Simulation summary

Compound  Symmetry  System  Theory  Remark  Result
Ba4RhAsCl2  P2/m  -  r2SCAN meta-GGA  -  largest normal-mode wavenumber at the simulation cell's Brillouin-zone center 156.5 cm⁻¹
monoclinic Cs2 Pb1 Sb2 Sn1  Pm, #6  -  PET-MAD-S 1.6 (machine-learned potential)  -  largest normal-mode wavenumber at the simulation cell's Brillouin-zone center 148.3 cm⁻¹; mixing energy relative to CsSnSb and CsPbSb in the P3m1 structure 0.969 meV per atom
wurtzite AlAs  -  -  DFT (PBEsol)  -  largest normal-mode wavenumber at the simulation cell's Brillouin-zone center 357.1 cm⁻¹
chalcopyrite CuAlS2  -  -  DFT-LDA  -  largest normal-mode wavenumber at the simulation cell's Brillouin-zone center 445.2 cm⁻¹
tetragonal Ca2 Cs1 K1 Sb2  P4mm, #99  -  r2SCAN meta-GGA  -  largest normal-mode wavenumber at the simulation cell's Brillouin-zone center 225.8 cm⁻¹
cubic Ba1 Cr1 O6 Sr1 Ta1  F-43m, #216  -  HSE06 hybrid DFT  not the ground state  largest normal-mode wavenumber at the simulation cell's Brillouin-zone center 848.2 cm⁻¹; highest spin magnetic moment among all atomic sites 2.582 Bohr magnetons; mixing energy relative to Sr2CrTaO6 and Ba2CrTaO6 in the I4/m structure 7.104 meV per atom
Sr2PbO4  Cmce  -  SevenNet-0 (machine-learned potential)  -  largest normal-mode wavenumber at the simulation cell's Brillouin-zone center 587.2 cm⁻¹
monoclinic Cd1 S2 Se1 Zn2  Cc, #9  -  PET-MAD-S 1.6 (machine-learned potential)  -  largest normal-mode wavenumber at the simulation cell's Brillouin-zone center 313.4 cm⁻¹; mixing energy relative to CdZn2Se3 and CdZn2S3 in the Cc structure 4.216 meV per atom
tetragonal ordered In0.25Al0.75As  I-42m, #121  -  PET-OMat-S (machine-learned potential)  -  largest normal-mode wavenumber at the simulation cell's Brillouin-zone center 355.1 cm⁻¹
tetragonal Ag2 In1 Ti3  P4/mmm, #123  -  SevenNet-0 (machine-learned potential)  -  largest normal-mode wavenumber at the simulation cell's Brillouin-zone center 217.2 cm⁻¹
triclinic As1 Fe4 P3 Te4  P1, #1  -  HSE06 hybrid DFT  -  largest normal-mode wavenumber at the simulation cell's Brillouin-zone center 432.0 cm⁻¹; mixing energy relative to FePTe and FeAsTe in the P21/c structure 6.255 meV per atom
orthorhombic Al1 Ga1 Li1 Zn2  F222, #22  -  MACE-MPA-0 (machine-learned potential)  -  largest normal-mode wavenumber at the simulation cell's Brillouin-zone center 248.0 cm⁻¹
trigonal Cd1 I6 Sr2  P-31m, #162  -  HSE06+D3  -  largest normal-mode wavenumber at the simulation cell's Brillouin-zone center 137.2 cm⁻¹
BeZnTeS  Pm  -  SG4  -  largest normal-mode wavenumber at the simulation cell's Brillouin-zone center 530.2 cm⁻¹; mixing energy relative to BeZnTe2 and BeZnS2 in the Pmn21 structure 78.06 meV per atom
monoclinic Cd2 Cu1 In1 Se4  Cm, #8  -  r2SCAN meta-GGA  -  largest normal-mode wavenumber at the simulation cell's Brillouin-zone center 205.0 cm⁻¹
triclinic Al1 Br3 Cl3 Rb1  P1, #1  -  r2SCAN meta-GGA  -  largest normal-mode wavenumber at the simulation cell's Brillouin-zone center 488.3 cm⁻¹; mixing energy relative to RbAlBr6 and RbAlCl6 in the P1 structure 4.850 meV per atom
Tl2AsPF8  C2  -  PET-MAD-S 1.6 (machine-learned potential)  -  largest normal-mode wavenumber at the simulation cell's Brillouin-zone center 757.7 cm⁻¹
orthorhombic O3 Sr1 Ti1  Imma, #74  -  DFT (PBEsol)  -  largest normal-mode wavenumber at the simulation cell's Brillouin-zone center 820.8 cm⁻¹
ω-Nb  P6/mmm, #191  -  PET-OMat-S (machine-learned potential)  -  largest normal-mode wavenumber at the simulation cell's Brillouin-zone center 244.9 cm⁻¹
tetragonal Al1 V4 W1  P4/mmm, #123  -  PET-OMat-S (machine-learned potential)  -  largest normal-mode wavenumber at the simulation cell's Brillouin-zone center 342.2 cm⁻¹
TiAs2O6F2  P-3m1  -  r2SCAN+D3(BJ)  -  largest normal-mode wavenumber at the simulation cell's Brillouin-zone center 1034 cm⁻¹
monoclinic Cd2 Mg1 S1 Se1 Te1  Cm, #8  -  DFT (PBEsol)  -  largest normal-mode wavenumber at the simulation cell's Brillouin-zone center 330.3 cm⁻¹; mixing energy relative to MgCd2S2Te and MgCd2Se2Te in the Imm2 structure 1.161 meV per atom
monoclinic Cl4 In1 Na1 Rb2  P2/m, #10  -  r2SCAN meta-GGA  -  largest normal-mode wavenumber at the simulation cell's Brillouin-zone center 166.5 cm⁻¹
BaInAl3  F222  -  DFT (PBEsol)  -  largest normal-mode wavenumber at the simulation cell's Brillouin-zone center 349.2 cm⁻¹
orthorhombic Ag1 B1 S1 Se1  I212121, #24  -  r2SCAN meta-GGA  -  largest normal-mode wavenumber at the simulation cell's Brillouin-zone center 655.6 cm⁻¹
triclinic As1 Ga3 Sb2  P-1, #2  -  DFT (PBEsol)  -  largest normal-mode wavenumber at the simulation cell's Brillouin-zone center 248.5 cm⁻¹; mixing energy relative to GaSb and GaAs in the R-3m structure 7.213 meV per atom
HgAlGaSe2  C2/m  -  SevenNet-0 (machine-learned potential)  doubtful: it relaxed to a cell whose proportions differ from the given one's by over 8%  largest normal-mode wavenumber at the simulation cell's Brillouin-zone center 364.0 cm⁻¹
zinc-blende GaBi  -  -  DFT (PBEsol)  -  largest normal-mode wavenumber at the simulation cell's Brillouin-zone center 184.9 cm⁻¹; polycrystalline Poisson's ratio ν (Hill average) 0.282; polycrystalline longitudinal elastic wave velocity vl 3.115 km/s; isotropic aggregate VS 1.716 km/s; Debye temperature from elastic wave velocities 179.9 K
hexagonal La2O3  P-3m1, #164  -  r2SCAN meta-GGA  -  largest normal-mode wavenumber at the simulation cell's Brillouin-zone center 538.1 cm⁻¹
tetragonal In2 Sc3 Sn1  P4/mmm, #123  -  PET-MAD-S 1.6 (machine-learned potential)  -  largest normal-mode wavenumber at the simulation cell's Brillouin-zone center 232.2 cm⁻¹
monoclinic Ge1 Se1  P21/m, #11  on the lattice of GeS  rVV10  -  largest normal-mode wavenumber at the simulation cell's Brillouin-zone center 203.3 cm⁻¹
R-Nb2O5  -  -  HSE06+D3(BJ)  -  largest normal-mode wavenumber at the simulation cell's Brillouin-zone center 920.8 cm⁻¹